Task: estimate the EAM (force field) result for PtCo₄Fe₅ (P4/mmm, tetragonal) (uniaxial strain ε = +1.2% along [001]) (remark: doubtful: it relaxed to a cell whose proportions differ from the given one's by over 8%).
Answer: volume 11.5 Å³ per atom